Computed values

[r2SCAN+rVV10] substrate-free Hf₀.₅Zr₀.₅O₂ film 6 cation layers thick, cut parallel to the (001) plane of the monoclinic P21/c crystal, Hf and Zr in alternate planes, with 1 × (O replaced by 2 F) on each face per 27 Å² cell (remark: not checked against measurements; the k-mesh can miss a band edge): ionization energy of the surface with the higher vacuum level = 7.56 eV, ionization energy of the surface with the lower vacuum level = 7.48 eV, χ (face with higher E_vac) = 3.35 eV, EA (lower-vacuum-level face) = 3.27 eV, computed E_gap (counting any surface states) = 4.21 eV
[one-shot HSE06 on r2SCAN+rVV10 orbitals and geometries] substrate-free HfO₂ film 5 cation layers thick, cut parallel to the (010) plane of the monoclinic P21/c crystal, bare (remark: this method missed its lab check; it may have no barrier to the lower form; only metastable; the k-mesh can miss a band edge): bulk-based ionization potential (IP) of the surface with higher E_vac = 9.00 eV, ionisation energy from the bulk band edge (face with the lower vacuum level) = 8.93 eV